Simulation summary

HSE gives Al-site Zn (ZnAl) in AlN (aluminium nitride) (charge +1, spin 1, about Cs symmetry, nucleus: Al with 4 N at 1.87 to 1.91 Å, 1.91 Å from the atom with the most spin, mean of 3 alike) (remark: the isotropic part lacks core polarization) an isotropic hyperfine parameter a for ²⁷Al of -11.6 MHz and a ²⁷Al dipolar hyperfine coupling b (A∥ = a_iso + 2b) of 0.60 MHz.